Calculated properties

Crystal, Space group, Case, Functional, Result
Mn2PtNi5 intermetallic, Cmmm, [100] axis strained uniaxially by +2%, GGA-PBEsol, a 7.307 Å; b 7.142 Å; c 3.534 Å; ρ 10.78 g/cc; mean nearest-neighbor separation 2.493 Å; shortest Ni–neighbor distance in the first coordination shell 2.473 Å
titanium tin platinum sulfide TiSn2PtS8, P2/m, [100] axis strained uniaxially by -1.5%, PBE+D3(BJ), a 6.172 Å; b 3.585 Å; c 10.90 Å; ρ 5.071 g/cc; mean nearest-neighbor separation 2.446 Å; shortest Pt–neighbor distance in the first coordination shell 2.394 Å
La4Rh6Ni6Si, Im-3m, -, GGA-PBE, a 8.269 Å
rubidium chromium oxide RbCr8O16, P-1, -, PBE+U, a 5.966 Å; b 7.226 Å; c 7.228 Å
BaCaAu2Si2, Pmm2, -, GGA-PBEsol, a 4.268 Å; b 4.591 Å; c 7.452 Å; ρ 7.137 g/cc; mean nearest-neighbor separation 2.735 Å
MnCoNi6, P4/mmm, -0.8% biaxial strain in the (001) plane, GGA-PBEsol, a 3.459 Å; c 7.065 Å; ρ 9.157 g/cc; mean nearest-neighbor separation 2.444 Å; shortest Co–neighbor distance in the first coordination shell 2.444 Å; distance from cobalt to the furthest atom in its first coordination sphere 2.446 Å
SnSi3C2Ge2, Pm, at 10 GPa, r²SCAN, a 4.792 Å; b 3.050 Å; c 7.911 Å; ρ 5.346 g/cc; mean nearest-neighbor separation 2.035 Å; shortest C–neighbor distance in the first coordination shell 1.830 Å
rhenium molybdenum oxide ReMoO6, P4/nmm, -4.5% equibiaxial strain in (001), r²SCAN, a 5.052 Å; c 8.938 Å; ρ 5.505 g/cc; mean nearest-neighbor separation 1.759 Å; shortest Re–neighbor distance in the first coordination shell 1.684 Å; distance from rhenium to the furthest atom in its first coordination sphere 2.702 Å
ordered SnSe0.5Te0.5, P4/mmm, pressurized to 1.5 GPa, r²SCAN, a 4.348 Å; c 6.149 Å; ρ 6.341 g/cc; mean nearest-neighbor separation 3.075 Å; ⟨d⟩ from the Sn site to its 6 NNs 3.075 Å
ordered In0.5Ga0.5As0.75Sb0.25, R3m, [0001] axis strained uniaxially by +1.5%, GGA-PBEsol, a 4.212 Å; c 42.37 Å; ρ 5.477 g/cc; mean nearest-neighbor separation 2.557 Å; shortest As–neighbor distance in the first coordination shell 2.480 Å; distance from arsenic to the furthest atom in its first coordination sphere 2.634 Å
MoReSe4, -, "sheet, +2.25% uniaxial strain along a shortest lattice vector", GGA-PBE, a 3.318 Å; b 5.756 Å; mean nearest-neighbor separation 2.523 Å; height difference Δz between the highest and lowest atoms 3.527 Å; shortest Mo–neighbor distance in the first coordination shell 2.548 Å; distance from molybdenum to the furthest atom in its first coordination sphere 2.597 Å
ordered Ba0.5Sr0.5TiO3, Pmm2, -, GGA-PBEsol, a 3.925 Å; b 5.597 Å; c 5.611 Å; ρ 5.613 g/cc; mean nearest-neighbor separation 2.067 Å
lead cadmium telluride PbCdTe2, P3m1, -, DFT-LDA, a 4.502 Å; c 8.580 Å; ρ 6.338 g/cc; mean nearest-neighbor separation 2.833 Å; shortest Te–neighbor distance in the first coordination shell 2.749 Å; distance from tellurium to the furthest atom in its first coordination sphere 3.015 Å
indium aluminum nitride In2AlN3, P-3m1, pressurized to 8 GPa, r²SCAN, a 3.113 Å; c 7.719 Å; ρ 7.656 g/cc; mean nearest-neighbor separation 2.178 Å
ordered Ge0.5Si0.5C, P3m1, -1% equibiaxial strain in (0001), GGA-PBEsol, a 3.118 Å; c 10.35 Å; ρ 4.752 g/cc; mean nearest-neighbor separation 1.905 Å; shortest Ge–neighbor distance in the first coordination shell 1.930 Å; distance from germanium to the furthest atom in its first coordination sphere 1.990 Å
K2OsCl4Br2, Imm2, pressurized to 1.5 GPa, GGA-PBEsol, a 6.879 Å; b 9.539 Å; c 6.834 Å; ρ 4.222 g/cc; mean nearest-neighbor separation 2.589 Å; shortest Os–neighbor distance in the first coordination shell 2.316 Å